Calculated properties

With HISS, we obtain for Ni4AgIn (F-43m) (remark: not the ground state; doubtful) a density of states within about 0.4 eV of the Fermi level of 0.558 states/eV per atom.

Calculations on a Ge substitutional on In in NbMn4In (F-43m, no. 216) (on 1 of 4 sublattice sites) with PBEsol+DMFT yield a largest lasting moment of a d shell in the paramagnet of 0.969 μB and a largest instantaneous moment of a d shell of 2.222 μB.

Calculations on a Cu substitutional on Sn in rutile SnO2 (P42/mnm, no. 136) (on 1 of 8 sublattice sites) with DFT-r2SCAN (remark: doubtful) yield a net spin moment of the cell of 1.036 μB and a largest spin moment on one atom of 0.630 μB.

Calculations on a neutral Bi vacancy in SrBiAs (Cmcm, no. 63) (30-atom supercell, referenced to the pure elements) with r2SCAN+rVV10 (remark: doubtful: the cells may differ in a second way, such as a distortion that only some of them made, so their differences needn't come from the stated change) yield a formation energy of 0.77 eV.